Calculated properties

## amorphous Ga-Zn mixed oxide with a molar Ga-to-Zn ratio of 1:1, O atom (of a hydroxyl; neighbours Zn at 2.05 Å (which has 4 O), Zn at 2.05 Å (4 O), Ga at 2.19 Å (5 O); H at 0.977 Å; 0.98 Å from the defect) at interstitial H (charge +1; as a hydroxyl; nearest metals Zn at 2.4 Å, Zn at 2.4 Å, Zn at 2.5 Å, Ga at 2.6 Å and Ga at 2.7 Å)
LAK with a full core hole on r2SCAN geometries results
remark: such values missed their lab check; a learned potential made the glass; includes a lasting rearrangement of the glass
shift of the onset of the O K-edge absorption (relative to the same atom without the defect): 1.45 eV
shift of the centroid of the O K-edge absorption (relative to the same atom without the defect): 0.60 eV

## amorphous InGaZnO4 of low density (4.75 g/cm³), O atom (neighbours Zn at 2.03 Å (which has 5 O), In at 2.04 Å (4 O), In at 2.13 Å (5 O); 2.52 Å from the defect) at an O vacancy (charge +2; the missing O was bonded to 3 In; nearest metals In at 2.2 Å, In at 2.3 Å, In at 2.6 Å, Ga at 3.3 Å and Zn at 3.7 Å)
r2SCAN with half a core hole results
remark: such values missed their lab check; a learned potential made the glass; includes a lasting rearrangement of the glass
shift of the onset of the O K-edge absorption (relative to the same atom without the defect): -0.93 eV
shift of the centroid of the O K-edge absorption (relative to the same atom without the defect): -0.23 eV

## amorphous phase of In-Ga-Zn-O with 5:1:6 cation stoichiometry, O atom (neighbours Zn at 2.02 Å (which has 4 O), Ga at 2.07 Å (5 O), Zn at 2.10 Å (4 O), In at 2.21 Å (5 O); 3.83 Å from the defect) at an O vacancy (charge +2; the missing O was bonded to 4 Zn; nearest metals Zn at 2.0 Å, Zn at 2.1 Å, Zn at 2.1 Å, Zn at 2.3 Å and Ga at 3.3 Å)
r2SCAN with a full core hole results
remark: such values missed their lab check; a learned potential made the glass
shift of the onset of the O K-edge absorption (relative to the same atom without the defect): -0.73 eV
shift of the centroid of the O K-edge absorption (relative to the same atom without the defect): 0.37 eV

## amorphous phase of In-Ga-Zn-O with 2:1:1 cation stoichiometry, O atom (of a hydroxyl; neighbours Zn at 2.10 Å (which has 4 O), In at 2.21 Å (5 O), In at 2.28 Å (5 O); H at 1.007 Å; 1.01 Å from the defect) at interstitial H (charge +1; as a hydroxyl; nearest metals Ga at 2.5 Å, Zn at 2.6 Å, In at 2.7 Å, Zn at 2.8 Å and In at 3.0 Å)
LAK with a full core hole on r2SCAN geometries results
remark: such values missed their lab check; a learned potential made the glass; includes a lasting rearrangement of the glass
shift of the onset of the O K-edge absorption (relative to the same atom without the defect): 1.07 eV
shift of the centroid of the O K-edge absorption (relative to the same atom without the defect): 1.05 eV

## In$_2$O$_3$ (amorphous), O atom (neighbours In at 2.14 Å (which has 5 O), In at 2.15 Å (6 O), In at 2.21 Å (5 O), In at 2.38 Å (6 O); 2.42 Å from the defect) at an O vacancy (charge 0; the missing O was bonded to 4 In; nearest metals In at 2.0 Å, In at 2.2 Å, In at 2.5 Å, In at 2.5 Å and In at 3.4 Å)
r2SCAN with half a core hole results
remark: such values missed their lab check; a learned potential made the glass; it may ionize in a larger cell
shift of the onset of the O K-edge absorption (relative to the same atom without the defect): -0.98 eV
shift of the centroid of the O K-edge absorption (relative to the same atom without the defect): -0.35 eV

## amorphous Ga-Zn mixed oxide with a molar Ga-to-Zn ratio of 2:1, O atom (neighbours Zn at 1.88 Å (which has 4 O), Zn at 1.91 Å (4 O), Zn at 1.95 Å (5 O); 2.32 Å from the defect) at an O vacancy (charge 0; the missing O was bonded to 2 Ga and 2 Zn; nearest metals Ga at 1.4 Å, Ga at 1.6 Å, Zn at 2.1 Å, Zn at 2.6 Å and Ga at 3.4 Å)
LAK with a full core hole on r2SCAN geometries results
remark: such values missed their lab check; a learned potential made the glass
shift of the onset of the O K-edge absorption (relative to the same atom without the defect): -0.79 eV
shift of the centroid of the O K-edge absorption (relative to the same atom without the defect): -0.07 eV

## amorphous phase of In-Ga-Zn-O with 1:1:2 cation stoichiometry, O atom (neighbours Ga at 1.92 Å (which has 4 O), Zn at 1.97 Å (4 O), Zn at 1.99 Å (4 O), Zn at 2.05 Å (4 O); 2.48 Å from the defect) at an O vacancy (charge +2; the missing O was bonded to 1 In and 3 Zn; nearest metals Zn at 2.0 Å, Zn at 2.0 Å, Zn at 2.3 Å, In at 2.4 Å and In at 3.3 Å)
LAK with a full core hole on r2SCAN geometries results
remark: such values missed their lab check; a learned potential made the glass; includes a lasting rearrangement of the glass
shift of the onset of the O K-edge absorption (relative to the same atom without the defect): -0.19 eV
shift of the centroid of the O K-edge absorption (relative to the same atom without the defect): -0.24 eV

## amorphous Ga-Zn mixed oxide with a molar Ga-to-Zn ratio of 1:2, O atom (neighbours Zn at 1.80 Å (which has 3 O), Ga at 1.89 Å (4 O), Zn at 1.99 Å (5 O), Zn at 2.16 Å (4 O); 3.59 Å from the defect) at an O vacancy (charge +2; the missing O was bonded to 1 Ga and 3 Zn; nearest metals Zn at 2.5 Å, Zn at 2.7 Å, Zn at 2.8 Å, Zn at 2.9 Å and Ga at 3.0 Å)
LAK with a full core hole on r2SCAN geometries results
remark: such values missed their lab check; a learned potential made the glass; includes a lasting rearrangement of the glass
shift of the onset of the O K-edge absorption (relative to the same atom without the defect): -0.09 eV
shift of the centroid of the O K-edge absorption (relative to the same atom without the defect): 0.10 eV

## amorphous phase of In-Ga-Zn-O with 3:1:2 cation stoichiometry, O atom (of those within 4 Å) whose 1s level changes most at an O vacancy (charge 0)
LAK with a full core hole on r2SCAN geometries results
remark: such values missed their lab check; a learned potential made the glass; some sites may ionize in a larger cell; some sites include a lasting rearrangement of the glass
shift of the onset of the O K-edge absorption (relative to the same atom without the defect, mean over 24 sites): -0.34 eV
shift of the onset of the O K-edge absorption (relative to the same atom without the defect, lowest of 24 sites): -1.42 eV
shift of the onset of the O K-edge absorption (relative to the same atom without the defect, highest of 24 sites): 0.31 eV
scatter (1σ) of the shift of the onset of the O K-edge absorption (over 24 sites): 0.37 eV
shift of the onset of the O K-edge absorption (relative to the same atom without the defect, mean over the 5 sites where it's bonded to 3 In and 1 Zn): -0.20 eV
shift of the onset of the O K-edge absorption (relative to the same atom without the defect, mean over the 5 sites where it's bonded to 1 In, 1 Ga and 2 Zn): -0.44 eV

## amorphous phase of In-Ga-Zn-O with 1:4:1 cation stoichiometry, O atom (neighbours Ga at 1.85 Å (which has 4 O), Ga at 1.87 Å (4 O), In at 2.28 Å (6 O); 2.49 Å from the defect) at an O vacancy (charge 0; the missing O was bonded to 2 Ga and 1 Zn; nearest metals Ga at 1.6 Å, Zn at 1.7 Å, Ga at 2.2 Å, Ga at 2.6 Å and In at 3.3 Å)
r2SCAN with a full core hole results
remark: such values missed their lab check; a learned potential made the glass
shift of the onset of the O K-edge absorption (relative to the same atom without the defect): -0.27 eV
shift of the centroid of the O K-edge absorption (relative to the same atom without the defect): -0.21 eV

## amorphous In-Zn mixed oxide with a molar In-to-Zn ratio of 1:3, O atom (neighbours Zn at 1.95 Å (which has 4 O), Zn at 2.05 Å (5 O), In at 2.14 Å (4 O), In at 2.27 Å (6 O); 1.93 Å from the defect) at an O vacancy (charge +2; the missing O was bonded to 1 In and 3 Zn; nearest metals Zn at 2.3 Å, In at 2.3 Å, Zn at 2.6 Å, Zn at 2.7 Å and Zn at 2.7 Å)
r2SCAN with a full core hole results
remark: such values missed their lab check; a learned potential made the glass
shift of the onset of the O K-edge absorption (relative to the same atom without the defect): -0.25 eV
shift of the centroid of the O K-edge absorption (relative to the same atom without the defect): -0.13 eV

## amorphous In-Ga oxide (In:Ga = 3:1), O atom (of a hydroxyl; neighbours Ga at 2.05 Å (which has 5 O), In at 2.20 Å (6 O), In at 2.47 Å (5 O); H at 1.000 Å; 1.0 Å from the defect) at interstitial H (charge +1; as a hydroxyl; nearest metals Ga at 2.4 Å, In at 2.6 Å, In at 2.7 Å, In at 2.9 Å and In at 3.1 Å)
LAK with a full core hole on r2SCAN geometries results
remark: such values missed their lab check; a learned potential made the glass
shift of the onset of the O K-edge absorption (relative to the same atom without the defect): 1.70 eV
shift of the centroid of the O K-edge absorption (relative to the same atom without the defect): 0.75 eV